First-principles data

At the transition-state theory on optB88-vdW//r2SCAN+rVV10 (no better than guessing on published processes) level, the initial uptake of tricarbonyl(cycloheptatriene)molybdenum after the inhibitor bis(dimethylamino)dimethylsilane (100 Pa; a layer with a one-molecule gap in each cell wherever it stays) on bare Mo(110) against amorphous Si₃N₄ having 4.3 NH₂ and 4.3 NH sites per nm² (p_precursor = 10 Pa) (remark: r2SCAN+rVV10 missed its lab check on sticking probabilities; first steps on ideal surfaces, not a film's selectivity; one patch of a glass that a learned potential made; the slab has a lower form; this approach missed its lab check on selectivity; uptake on Mo(110) may be too high) shows a log10 of the uptake rate on Mo(110) over that on Si3N4 (150 °C) of 12.3, a log10 of the uptake rate on Mo(110) over that on Si3N4 (250 °C) of 11.0 and a log10 of the uptake rate on Mo(110) over that on Si3N4 (350 °C) of 10.1.